First-principles data

| compound | symmetry | theory | result |
|---|---|---|---|
| NaTh2Ga2Ge2N2 | R-3m, rhombohedral | r²SCAN+rVV10 | elastic shear modulus 44 GPa; Young's modulus 106 GPa |
| CsRh2Sb2 | I4/mmm, tetragonal | r²SCAN+rVV10 | magnetic moment 0.00 μB per atom |
| ZnSCl2 | R3, rhombohedral | r²SCAN | density 2.45 g cm⁻³; energy relative to the most stable decomposition products 40 meV/atom; E_coh 2.73 eV per atom |
| Au5Zn | Cmmm, orthorhombic | r²SCAN | compression modulus 147 GPa |